Computed values

[DD-PBE0] N on O's site in amorphous InGaZnO4 of low density (5.24 g/cm³), at an O site originally bonded to Zn at 2.00 Å, In at 2.04 Å, In at 2.05 Å, Fermi level at the conduction band minimum, against ½N2 and ½O2 (remark: a learned potential made the glass; not checked against measurements, and a related check on crystals missed; a single hole may be bound too weakly; one site in one model): energy required to form the defect in charge state 0 = 4.47 eV
[HISS] Al-site Zn near the a-Al2O3/a-InGaZnO4 interface, 1.6 Å into the amorphous Al2O3 from interface 1, at a site bonded to 4 O, Fermi level at the VBM of amorphous InGaZnO4, against hcp Zn and fcc Al (remark: one site in one model; not converged with the cell's size; a hybrid's energy for a metal is a doubtful reference; not checked against measurements): formation energy of the -1 charge state = 6.70 eV
[rev-vdW-DF2] Ru(10-11) with adsorbed CH3C(O)2CHC(CH)O (remark: this method missed its lab check): reaction energy to form it from the gases CH4, H2O and H2 = 4.17 eV
[r2SCAN+rVV10//rev-vdW-DF2] star-C4 adsorbed on Rh(111), star-C4: three bare carbon atoms around a fourth (remark: the same calculation in rev-vdW-DF2 missed its lab check; the slab's lower magnetic state isn't used): E_f (vs. CH4(g), H2(g)) = 7.76 eV
[DD-PBE0] interstitial O in amorphous In-Ga-Zn-O with an In:Ga:Zn atomic ratio of 2:3:1, at a site where it rests at charge 0 as a peroxide ion, with O bonded to Ga at 1.91 Å, In at 2.13 Å, and O bonded to Zn at 2.05 Å, In at 2.25 Å, In at 2.62 Å, Fermi level at the conduction band minimum, against ½O2 (remark: a learned potential made the glass; not checked against measurements, and a related check on crystals missed; one site in one model): energy required to form the defect in charge state 0 = 1.09 eV, energy required to form the defect in charge state -2 = -1.85 eV
[r2SCAN] a Ge vacancy near the interface of SiO2 on Si0.75Ge0.25(001) strained to Si, 6.3 Å into the Si0.75Ge0.25 from interface 1, at a site bonded to 1 Ge + 3 Si, Fermi level at the VBM of Si0.75Ge0.25, against Ge (remark: one site in one model; a nearby site is lower; a lower state of another sort isn't counted; not checked against measurements): formation energy of the +1 charge state = 3.93 eV
[rev-vdW-DF2] Mo(110) with adsorbed Al(CH3)3Cl (remark: this method missed its lab check; a pose with a barely broken bond is lower; some starts fell apart, so it may be short-lived): energy of formation from Al(s), CH4(g), HCl(g) and H2(g) = -0.80 eV
[optB88-vdW//rev-vdW-DF2] atomic O on O-precovered Ir(111) (5.0 O/nm²), 1.61 nm² cell (remark: the same calculation in rev-vdW-DF2 missed its lab check on clean surfaces): E_f (vs. H2O(g), H2(g)) = 0.73 eV